First-principles data

When monoclinic LiNi3AlO5(010) (Cm) (slab: large) is calculated with the study of adsorption in HSE06+D4 (starting from r²SCAN's structures), the adsorption energy of H by HSE06+D4 is 0.99 eV. When the (001) surface of KRh2As2 (I4/mmm) is calculated with the study of adsorption in HSE06+D4 (starting from r²SCAN's structures), the adsorption energy of H by HSE06+D4 is 0.57 eV, the adsorption energy of CO by HSE06+D4 is -0.52 eV and the adsorption energy of H less that of CO by HSE06+D4 is 1.09 eV. We ran the study of adsorption in HSE06+D4 (starting from r²SCAN's structures) on tetragonal Cu3Be(102) (P4/mmm) and found that its adsorption energy of H by HSE06+D4 is -0.52 eV. When monoclinic HfTi4N4(31-2) (C2/m) is calculated with the study of adsorption in HSE06+D4 (starting from r²SCAN's structures), the adsorption energy of H by HSE06+D4 is -0.86 eV, the adsorption energy of OH by HSE06+D4 is -1.626 eV and the adsorption energy of H less that of OH by HSE06+D4 is 0.76 eV. We ran the study of adsorption in HSE06+D4 (starting from r²SCAN's structures) on triclinic Ni8GeSi7(1-11) (P-1) and found that its adsorption energy of H by HSE06+D4 is -0.61 eV, its adsorption energy of S by HSE06+D4 is -1.81 eV and its adsorption energy of H less that of S by HSE06+D4 is 1.20 eV. We ran the study of adsorption in HSE06+D4 (starting from r²SCAN's structures) on hexagonal ZrTaNi6(0001) (P-6m2) (remark: on one of two sides that nearly tie) and found that its adsorption energy of H by HSE06+D4 is -0.92 eV, its adsorption energy of S by HSE06+D4 is -2.83 eV and its adsorption energy of H less that of S by HSE06+D4 is 1.91 eV. When thortveitite-type calcium pyroarsenate(110) (C2/m) is calculated with the study of adsorption in HSE06+D4 (starting from r²SCAN's structures), the adsorption energy of H by HSE06+D4 is 0.789 eV. We ran the study of adsorption in HSE06+D4 (starting from r²SCAN's structures) on wurtzite indium phosphide(10-10) and found that its adsorption energy of H by HSE06+D4 is 0.12 eV.